Within RPBE, the isolated Mg adatom on Co(0001) at an A step (square microfacet) (remark: the program warned about an electronic state) is found to have a distance to the nearest Co atom (at the step's foot) of 2.60 Å, a Bader charge (at the step's foot) of 1.24 e and a magnitude of its Hirshfeld spin moment (at the step's foot) of 0.11 μB.

a single Sc-for-Ru substitution in the uppermost atomic plane of Ru(10-10) was studied in r²SCAN+rVV10 on rescaled rev-vdW-DF2 geometries (remark: the same calculation in rev-vdW-DF2 missed its lab check on pure metals), where its substitution energy (Sc taken from solid Sc, Ru returned to solid Ru) equals -2.09 eV and its segregation energy (from the like site 4.6 Å deep, negative if this site is favored) equals -1.77 eV.

Within HSE06, the complex formed by N replacing O and Y replacing Hf (NO–YHf) in monoclinic hafnium(IV) oxide (P2_1/c) (in its lowest form at each charge) (remark: the supercell may bias an open shell's anisotropy; not checked against measurements) is found to have a lowest principal value of the elastic dipole (positive if it expands the crystal) (charge +3, Fermi level at the valence band top) of 9.5 eV, a middle principal value of the elastic dipole (positive if it expands the crystal) (charge +3, Fermi level at the valence band top) of 18.8 eV and a highest principal value of the elastic dipole (positive if it expands the crystal) (charge +3, Fermi level at the valence band top) of 23.6 eV.

one adsorbed N atom on an Mo(211) substrate was studied in transition-state theory on RPBE with r²SCAN+rVV10's prefactor (remark: the same calculation in r2SCAN+rVV10 missed its lab check on barriers), where its rate per path of hopping in the second easiest direction (25 °C) equals 3.4e-05 s⁻¹, its rate per path of hopping in the second easiest direction (100 °C) equals 0.11 s⁻¹, its rate per path of hopping in the second easiest direction (250 °C) equals 1000 s⁻¹ and its rate per path of hopping in the second easiest direction (400 °C) equals 170000 s⁻¹.

Within ωB97M-V/C-PCM//B3LYP-D4, the aqueous cleavage of the Si-Si bond of SiH2(SiH3)-SiH3 (a cluster model of silicon) by F⁻ (2 further explicit waters, etchant at 1 mol/L, associative path) (remark: this method missed its lab check; the change with temperature is unreliable; rough, as its top isn't a saddle) is found to have a log10 of the Eyring rate per bond in s⁻¹ (80 °C, 1 mol/L of etchant) of 0.2.

Within PBE0-D3(BJ)/SMD//B3LYP-D4, the aqueous cleavage of the Sn-O bond of Sn(CH3)2(OH)-OSn(OH)2CH3 (a cluster model of a tin-oxo resist) by H3PO4 (3 further explicit waters, etchant at 1 mol/L, a path on which the metal first binds the new group) (remark: this method missed its lab check; no saddle was found, so a constrained structure stands in for it; includes the metal's uptake of water; the metal may hold too few waters; forms with a further bridge, which can be much lower, were left out) is found to have a Gibbs energy of the second transition state relative to the separated reactants (Sn-O breaks, 25 °C) of -24.5 kJ/mol.

Within r²SCAN on r²SCAN+rVV10 geometries, a free-standing (100) film of 6 cation layers cut from polar orthorhombic (Pca21) HfO2 (polar axis c, 1×2 cell, bare, doped with 2 Dy for Hf and 1 O vacancy per 51 Å² cell, dopants in the second cation layer) (remark: the same calculation in r2SCAN+rVV10 missed its lab check; the doped film is only metastable with the dopants in the middle; includes a rearrangement of a face with the dopants in the middle) is found to have a segregation energy from the film's middle (negative if favorable) of -0.179 eV per Dy.

Within r²SCAN molecular dynamics, one impact of a neutral 35 eV Ar atom on amorphous SiO2 with fluorine, reconstructed (incident along the normal, aimed at a point 0.1 Å from the highest atom, which is F, on a line that passes 0.10 Å from F 0.8 Å above the top and 1.02 Å from Si 0.4 Å below the top, slab at 0 K, depths below the host's highest atom, negative above it) (remark: the total energy wasn't well conserved; one trajectory, not a mean; a learned potential made the glass) is found to have a kinetic energy of the projectile (at 55.7 fs) of 1.21 eV, a kinetic energy of the projectile (at 81.7 fs) of 1.18 eV, a kinetic energy of the projectile (at 230.4 fs) of 1.47 eV, a kinetic energy of the projectile (at 402.4 fs) of 0.19 eV, a kinetic energy of the projectile (at 588.4 fs) of 0.70 eV and a kinetic energy of the projectile (at 831.4 fs) of 0.36 eV.

Within r²SCAN+rVV10, an unsupported (-111) nanosheet comprising 6 cationic layers of m-HfO2 (P21/c) (bare, doped with 2 Y for Hf and 1 O vacancy per 44 Å² cell, dopants in the middle layers) (remark: not checked against measurements) is found to have a mean effective coordination number of Y of 6.4, a mean bond length of Y of 2.262 Å, a mean Bader charge of Y of 2.24 e, a shortest distance from Y to Y of 3.54 Å, a shortest distance from Y to O vacancy of 1.94 Å and a mean change in the bond vectors far from the dopants of 0.06 Å.

An O atom (bonded to 1 In, 1 Ga and 1 Zn; 3.42 Å from the defect) at an O vacancy (charge +2; the missing O was bonded to 1 In and 2 Ga; nearest metals Ga at 2.1 Å, In at 2.1 Å, Ga at 2.6 Å, Ga at 3.0 Å and In at 3.5 Å) in amorphous indium gallium zinc oxide with an atomic ratio of In:Ga:Zn = 1:4:1 was studied in HSE06 on r²SCAN geometries (remark: such values missed their lab check; a learned potential made the glass), where its quadrupole coupling C_Q of ¹⁷O equals 4.95 MHz.

Within PBEsol, the band of the Si-H stretch of SiH bonded to three Si (one mode per cell) at the reacting site after the step SnH4(g) → SnH3* + H* (at neighbouring atoms of two dimers in one row (bare Si and bare Ge)) on bare Si(001)-2×1 (2.4 nm² cell) (remark: not checked against measurements; the product may have lower forms; rough, from few k-points) is found to have an infrared intensity (per cell, summed over both in-plane directions) of 18 km/mol.

An In atom (bonded to 5 O; 3.29 Å from the defect) at an O vacancy holding one H (charge +1; as H on metal; the missing O was bonded to 4 In; nearest metals In at 1.9 Å, In at 2.3 Å, In at 2.6 Å, In at 2.8 Å and In at 3.3 Å) in non-crystalline In-Ga oxide of metal composition In:Ga = 3:1 was studied in HSE06 on r²SCAN geometries (remark: such values missed their lab check, which had only other elements; a learned potential made the glass), where its quadrupole coupling C_Q of ¹¹⁵In equals 149 MHz.

Within r²SCAN+rVV10//rev-vdW-DF2, the reaction Ta(CH3)3Cl2* → Ta(CH3)3Cl* + Cl* on Al-terminated Al3Ta(110) precovered with 17.9 Ta per nm² (1.4 nm² cell) (remark: the same calculation in rev-vdW-DF2 missed its lab check on clean surfaces' barriers; it may split as it lands) is found to have an activation barrier from the adsorbed reactant of 0.25 eV.

An ordered monolayer of the silanetriol C12H12O3Si (O-H* + R-Si(OH)3 → O-Si(OH)2R* + H2O, R = biphenyl-4-yl) on 4H-SiC(0001) with one OH on every top-layer Si atom (4.88 molecules per nm², 2 per cell) was studied in rev-vdW-DF2 (remark: not checked against measurements; on the hexagonally stacked one of this polytype's two terraces; the silanes aren't cross-linked; a packing that reacted further is lower, so the layer may not last), where its reaction energy per molecule (from the uncoated surface and the gas, negative if favourable) equals 0.18 eV and its reaction energy per area (from the uncoated surface and the gas, negative if favourable) equals 0.9 eV/nm².

the reaction CH2C(O)CHC(CH)O* → CH2CCHC(CH)O* + O* on Al/Ru-terminated RuAl(110) was studied in harmonic transition-state theory on optB88-vdW//rev-vdW-DF2 (remark: the same calculation in rev-vdW-DF2 missed its lab check on barriers), where its log10 of the forward rate constant in s⁻¹ (200 °C) equals 4.3, its log10 of the forward rate constant in s⁻¹ (300 °C) equals 5.8, its log10 of the forward rate constant in s⁻¹ (400 °C) equals 6.9 and its log10 of the backward rate constant in s⁻¹ (300 °C, per site at unit coverages) equals 1.8.

Within HSE06-D3//r²SCAN+rVV10, AsH3 adsorbed on fluorinated bixbyite In2O3(111), with 3.4 bridging F per nm² (coverage 0.56 per nm², intact) (remark: not checked against measurements) is found to have an adsorption energy (negative if bound) of -0.83 eV.

the wet-etch step in which water, helped by NH3, breaks the Si-Si bond of SiHF-Si on an edge of a ten-atom silicon cluster terminated by H (cluster model of the (100) Si face) (3 further explicit waters, etchant at 1 mol/L, associative path) was studied in LC-ωPBE-D3(BJ)/SMD//B3LYP-D4 (remark: this method missed its lab check), where its Gibbs energy of the reactant complex relative to the separated reactants (25 °C) equals 25.9 kJ/mol, its Gibbs energy of the first transition state relative to the separated reactants (Si-O forms and H transfer, 25 °C) equals 22.8 kJ/mol, its Gibbs energy of the first intermediate relative to the separated reactants (adduct, 25 °C) equals 16.7 kJ/mol, its Gibbs energy of the second intermediate relative to the separated reactants (with the bond broken and a new group on the center, 25 °C) equals 35.7 kJ/mol, its Gibbs energy of the third transition state relative to the separated reactants (H transfer, 25 °C) equals 36.2 kJ/mol and its Gibbs energy of the product complex relative to the separated reactants (25 °C) equals -57.3 kJ/mol.

Within r²SCAN, vacancy-mediated K diffusion in molybdenum monocarbide (P-6m2) (on Mo's site, paired with a vacancy of Mo) (remark: this method missed its lab check) is found to have an activation energy of diffusion at a fixed vacancy concentration of 1.45 eV.

Within optB88-vdW//rev-vdW-DF2, the reaction NiCp(NO)* → Ni(NO)* + (Cp)* on Al/Ni-terminated NiAl(110) precovered with 12.8 Al per nm² (0.94 nm² cell) (remark: the same calculation in rev-vdW-DF2 missed its lab check on clean surfaces' barriers; the surface itself rearranges; the clean surface was searched harder than the layer; it binds differently on the clean surface) is found to have an energy of the transition state less that on the clean surface, both relative to the gas of -2.98 eV.

an excess Re atom in non-crystalline NbN (relaxed from the largest voids, mean over sites) was studied in RPBE on r²SCAN geometries (remark: not checked against measurements; a learned potential made the glass; the glass settled further at some sites), where its solution energy (against bulk Re) equals 1.53 eV.

Within HSE06 ΔSCF on r²SCAN+rVV10 geometries, a C atom (bonded to 2 C and N) of intact adsorbed aniline on hydroxyl-covered anatase TiO2(001) with a terminal OH density of 4.7 × 10¹⁴ cm⁻² (coverage 0.78 per nm²) (remark: not checked against measurements; the real surface's full reconstruction is left out) is found to have a core-level C 1s binding-energy shift (relative to C bonded to N and 2 C in gaseous aniline) of -0.01 eV.

The etch step *ZnF + HF(g) → *ZnF-F + H (on 1 O), where F is shared with Zn (HF splitting its H-F bond; once the site has reacted with 1 HF) on bare wurtzite ZnO(10-10) (1.34 nm² cell) was studied in r²SCAN+rVV10 (remark: not checked against measurements), where its adsorption energy before reaction (negative if bound) equals -1.18 eV, its reaction energy (from the separated reactants to the product) equals -1.16 eV and its energy of the same dissociation (from the separated reactants to its lowest product found, which may be bonded otherwise than in the equation) equals -1.27 eV.

HfO2 with the monoclinic P21/c structure, In acceptors on 6.25% of the cation sublattice, O-site vacancies (1.56%) providing charge compensation (clamped to the polar phase's (001) plane at +2% biaxial strain, in its own lowest orientation, one quasi-random Hf30In2O63 cell) was studied in r²SCAN (remark: not checked against measurements), where its energy relative to the polar Pca21 film equals -92.3 meV per formula unit.

Within RPBE, an Ag monomer at a close-packed step on Ta(110) (remark: the same calculation in r2SCAN+rVV10 missed its lab check on metal adatoms) is found to have an adsorption energy at the step's foot, from the free atom (negative if bound) of -2.699 eV.